Calculated properties

With DFT (PBEsol), we obtain for Ni2Ga2Sn in P-3m1 a (ρλ)_ab of 13.22 10⁻¹⁶ Ω m², a c-axis resistivity scaling figure of merit (ρ0λ) of 19.16 10⁻¹⁶ Ω m², a VRH Poisson's ratio of 0.312, an aggregate compressional wave velocity VP of 4.775 km/s, a polycrystalline transverse sound velocity of 2.494 km/s and a Debye temperature from elastic wave velocities of 336.1 K.

With DFT (PBEsol), we obtain for AgGa in R-3m a (ρλ)_ab of 6.497 10⁻¹⁶ Ω m² and a c-axis resistivity scaling figure of merit (ρ0λ) of 10.56 10⁻¹⁶ Ω m².

With DFT (r2SCAN), we obtain for WP in P63/mmc (started as NiAs type) a (ρλ)_ab of 13.47 10⁻¹⁶ Ω m², a c-axis resistivity scaling figure of merit (ρ0λ) of 7.130 10⁻¹⁶ Ω m² and a total energy with respect to the Pnma structure of 46.55 meV/atom.

With DFT (PBEsol), we obtain for ZrGa2Ge in P4/mmm a (ρλ)_ab of 8.290 10⁻¹⁶ Ω m², a VRH Poisson's ratio of 0.348, an aggregate compressional wave velocity VP of 4.551 km/s, a polycrystalline transverse sound velocity of 2.198 km/s and a Debye temperature from elastic wave velocities of 285.4 K.

With r2SCAN+rVV10, we obtain for NiNbAl2 in P4/mmm a (ρλ)_ab of 11.95 10⁻¹⁶ Ω m² and a c-axis resistivity scaling figure of merit (ρ0λ) of 10.53 10⁻¹⁶ Ω m².

Calculations on PdGe in P4/nmm with DFT (PBEsol) yield a (ρλ)_ab of 18.72 10⁻¹⁶ Ω m² and a c-axis resistivity scaling figure of merit (ρ0λ) of 14.61 10⁻¹⁶ Ω m².

Calculations on RhAuSn2 in P-3m1 with DFT (PBEsol) yield a (ρλ)_ab of 8.283 10⁻¹⁶ Ω m², a c-axis resistivity scaling figure of merit (ρ0λ) of 18.51 10⁻¹⁶ Ω m², a VRH Poisson's ratio of 0.358, an aggregate compressional wave velocity VP of 3.980 km/s, a polycrystalline transverse sound velocity of 1.869 km/s and a Debye temperature from elastic wave velocities of 229.6 K.

With DFT (r2SCAN), we obtain for V2MoAu in P4/mmm (on the lattice of Ti2MoAu) a (ρλ)_ab of 8.977 10⁻¹⁶ Ω m² and a c-axis resistivity scaling figure of merit (ρ0λ) of 8.889 10⁻¹⁶ Ω m².

With DFT (PBEsol), we obtain for Mg4RhCu in P4/mmm a (ρλ)_ab of 12.14 10⁻¹⁶ Ω m², a c-axis resistivity scaling figure of merit (ρ0λ) of 15.14 10⁻¹⁶ Ω m², a VRH Poisson's ratio of 0.253, an aggregate compressional wave velocity VP of 5.183 km/s, a polycrystalline transverse sound velocity of 2.981 km/s and a Debye temperature from elastic wave velocities of 383.5 K.

Calculations on AuSn2In in I-4m2 with DFT (PBEsol) yield a (ρλ)_ab of 10.55 10⁻¹⁶ Ω m² and a c-axis resistivity scaling figure of merit (ρ0λ) of 7.899 10⁻¹⁶ Ω m².

Calculations on ZrVMo in P3m1 (on the lattice of ZrNbMo) with DFT (PBEsol) yield a (ρλ)_ab of 10.19 10⁻¹⁶ Ω m² and a c-axis resistivity scaling figure of merit (ρ0λ) of 6.276 10⁻¹⁶ Ω m².

Calculations on Ba4SnP in P4/mmm with DFT (PBEsol) yield a (ρλ)_ab of 38.73 10⁻¹⁶ Ω m², a c-axis resistivity scaling figure of merit (ρ0λ) of 37.89 10⁻¹⁶ Ω m², a VRH Poisson's ratio of 0.327, an aggregate compressional wave velocity VP of 2.869 km/s, a polycrystalline transverse sound velocity of 1.456 km/s and a Debye temperature from elastic wave velocities of 141.0 K.

With DFT (r2SCAN), we obtain for cubic ReO3 in Pm-3m (+1.5% uniaxial strain along [111]) a (ρλ)_ab of 13.16 10⁻¹⁶ Ω m², a c-axis resistivity scaling figure of merit (ρ0λ) of 12.78 10⁻¹⁶ Ω m², a strain energy per atom of 1.898 meV/atom and an applied uniaxial stress (σ > 0 for tension) of 3.109 GPa.

Calculations on Y2GaTe in R-3m with DFT (r2SCAN) yield a (ρλ)_ab of 18.06 10⁻¹⁶ Ω m² and a c-axis resistivity scaling figure of merit (ρ0λ) of 71.59 10⁻¹⁶ Ω m².

Calculations on Mg3AgCu2 in P4/mmm with DFT (PBEsol) yield a (ρλ)_ab of 8.699 10⁻¹⁶ Ω m², a c-axis resistivity scaling figure of merit (ρ0λ) of 9.512 10⁻¹⁶ Ω m² and a VRH Poisson's ratio of 0.317.

With DFT (PBEsol), we obtain for SrLaCu2As2 in P-3m1 a (ρλ)_ab of 20.61 10⁻¹⁶ Ω m², a c-axis resistivity scaling figure of merit (ρ0λ) of 186.9 10⁻¹⁶ Ω m², a VRH Poisson's ratio of 0.235, an aggregate compressional wave velocity VP of 4.699 km/s, a polycrystalline transverse sound velocity of 2.764 km/s and a Debye temperature from elastic wave velocities of 329.5 K.